Computed values

When Li_Mg in Rb4Mg3H10 in Cmce, no. 64 (site 4a at 0 0 0, in equilibrium with the phases into which the crystal would decompose) is calculated with r²SCAN with HSE06 band edges, the formation energy with Fermi level at valence band top (charge +1) is -0.69 eV and the formation energy with Fermi level at valence band top (charge -1) is 3.49 eV. We ran r²SCAN+rVV10 with HSE06 band edges on Pm_Mg in Mg4SnSe6 in Cc, no. 9 (site 4a at 0.13 0.1 0.79) and found that its unpaired electrons outside 4f shells (charge +1) is 0.00, its unpaired electrons outside 4f shells (charge 0) is 1 and its unpaired electrons outside 4f shells (charge -1) is 0.00.